Calculated properties

| Formula | Space group | Case | Theory | Remark | Result |
|---|---|---|---|---|---|
| Ni | Fm-3m | H bound to a monovacancy, FM state, H 5-fold coordinated to Ni, vacancy formation energy included, H chemical potential from H2(g) | RPBE | not checked against measurements | solution energy (without zero-point energy) 1.36 eV; solution energy (with zero-point energy) 1.36 eV |
| monoclinic ZrO2 | P2_1/c | V_O-V_Zr associate, charge -3, spin 1/2, on the O site with 3 Zr at a mean 2.09 Å, about C1 symmetry, nucleus: Zr with 6 O at 2.05 to 2.27 Å, 3.43 Å from the atom with the most spin | HSE06 | - | net spin on the atom (in its Voronoi cell) 0.286 electrons; net s spin on the atom (in its PAW sphere) 0.026 electrons; net p spin on the atom (in its PAW sphere) 0.006 electrons; net d spin on the atom (in its PAW sphere) 0.129 electrons; net f spin on the atom (in its PAW sphere) 0.001 electrons |
| Ni at the Σ5 (001) twist grain boundary in fcc Rh | - | one solute atom per 0.72 nm² | r²SCAN | not checked against measurements | free-surface segregation energy from a substitutional site in bulk Rh (negative if bound) (solute at its most stable site on either fracture surface) -0.17 eV |
| antimony–gold neutral-atom pair in isolation | - | lowest-energy electronic solution found, classical scattering integral over the repulsive part of the pair potential, Au impact on Sb at rest, energy as E_lab | scalar-relativistic r²SCAN | not checked against measurements | nuclear stopping cross section (at 262 eV) 712 eV Å²; nuclear stopping cross section (at 785 eV) 1430 eV Å²; nuclear stopping cross section (at 2618 eV) 2750 eV Å²; nuclear stopping cross section (at 7853 eV) 4640 eV Å² |